Simulation summary

PET-OMat-S (machine-learned potential) run on transjordanite (Ni₂P) finished: E_f = -0.5 eV atom⁻¹; vs experiment: formation enthalpy = -44.17 kcal/mol (298 K)
r2SCAN run on LiAlI₄ (space group I-4), biaxially strained by -1% in the (100) plane finished: wavenumber of the lowest-lying optical phonon at the Brillouin zone centre (negative if imaginary) = 30.86 cm-1
PBEsol run on MgHgZnSe₃ (space group Pmm2) finished: bulk elastic modulus = 54 GPa
HSE06 run on Mo₃As (space group Pm-3n) finished: E_f = 0.0 eV atom⁻¹
r2SCAN run on ordered Ti₀.₇₅Zr₀.₂₅Ru (space group Pmmm) finished: V/N = 15 Å^3/atom
r2SCAN run on ordered NbNiSi₀.₂₅Ge₀.₇₅ (space group I4mm), +1.5% strain along [110], no Poisson relaxation (remark: without LO-TO splitting) finished: highest Γ-point phonon frequency = 389 cm-1
PBEsol run on TiMnCoSn (space group F-43m), (001) in-plane biaxial strain of +3%, no out-of-plane cell relaxation (remark: without LO-TO splitting) finished: highest Γ-point phonon frequency = 247 cm-1
HSE06 run on Sb₂Te₃ (space group Fdd2) finished: E_f = 0.0 eV atom⁻¹; vs experiment: Sb2Te3 (rhombohedral, R-3m): formation enthalpy = -56.5 kJ/mol (298 K)
PBEsol run on RbNbO₃ (space group R3m) finished: wavenumber of the lowest-lying optical phonon at the Brillouin zone centre (negative if imaginary) = 161.2 cm-1
PBEsol run on Sc₂InYN₄ (space group R3m) finished: bulk elastic modulus = 191 GPa
LDA run on BiSb₃S₂Te₄ (space group R3m) finished: V/N = 28 Å^3/atom
PBEsol run on Ba₃In₃Ge₂SbO₁₄ (space group P321) finished: wavenumber of the lowest-lying optical phonon at the Brillouin zone centre (negative if imaginary) = -50.92 cm-1, ⟨ε∞⟩ = 3.737, long-wavelength index of refraction (isotropic average) = 1.933, optical anisotropy Δn (ne − no) = 0.035
EAM (force field) run on CoPd₅ (space group Cmmm) (remark: without LO-TO splitting) finished: highest Γ-point phonon frequency = 227 cm-1
HSE12s run on RuN2 (space group Pnnm) finished: density of states within about 0.2 eV of the Fermi energy = 0.212 states/eV per atom
r2SCAN run on hexagonal La₂O₃, shear strain of +3.6% between the [0001] and [11-20] directions finished: energy difference ΔE with respect to the unstrained lattice = 4.253 meV atom⁻¹, shear stress σs = 2.302 GPa
r2SCAN run on Ti₂AgCuAl₂ (space group P-6m2) finished: density of states within about 0.2 eV of the Fermi energy = 0.912 states/eV per atom, Drude ħω_p (rms average over x, y and z) = 3.814 eV, Drude plasma frequency for light polarized in the basal plane = 2.536 eV, c-axis Drude plasma frequency = 5.548 eV, bulk resistivity × MFP, directional mean = 10.34 10⁻¹⁶ Ω m², basal-plane resistivity scaling figure of merit (ρ0λ) = 22.87 10⁻¹⁶ Ω m²